Simulation summary

| Compound | Symmetry | Functional | Result | experimental value |
|---|---|---|---|---|
| Ta3W13SnBi | I4mm | DFT-r2SCAN | calculated density 17.04 g/cm^3; decomposition energy (negative if stable) 103 meV per atom; cohesive energy per atom 7.36 eV/atom; density of states at the Fermi level 0.55 per eV per atom | - |
| CaMoO4 | Ia-3d | r2SCAN+U | calculated density 3.73 g/cm^3; decomposition energy (negative if stable) 148 meV per atom | CaMoO4 (powellite (scheelite type), I41/a): density 4.256 g/cm³ (298 K, X-ray density, X-ray diffraction) |
| Li4TaCu3P4 | P-43m | r2SCAN+rVV10 | calculated density 4.75 g/cm^3; decomposition energy (negative if stable) -12 meV per atom; cohesive energy per atom 4.09 eV/atom | - |
| TlGa26SbAs26 | F-43m | r2SCANh | calculated density 5.45 g/cm^3; decomposition energy (negative if stable) 20 meV per atom | - |
| Zr3Fe | Pnma | DFT-PBEsol | calculated density 7.07 g/cm^3; decomposition energy (negative if stable) 13 meV per atom; density of states at the Fermi level 0.98 per eV per atom | - |
| Ga4Sb2O9 | Pbam | DFT-r2SCAN | calculated density 5.77 g/cm^3; decomposition energy (negative if stable) -2 meV per atom; cohesive energy per atom 4.66 eV/atom | - |
| K2Na4(O2)3 | Pbca | r2SCAN+rVV10 | calculated density 2.55 g/cm^3; decomposition energy (negative if stable) 17 meV per atom; cohesive energy per atom 3.17 eV/atom | - |
| LaTeF | P63/mmc | r2SCAN+rVV10 | calculated density 6.59 g/cm^3; decomposition energy (negative if stable) 8 meV per atom; cohesive energy per atom 5.63 eV/atom | - |